Computed values

[r²SCAN+rVV10] Bi2F7 (P21/m): mean atoms-in-molecules (AIM) basin volume for Bi = 15.9 Å3, mean atoms-in-molecules (AIM) basin volume for F = 14.2 Å3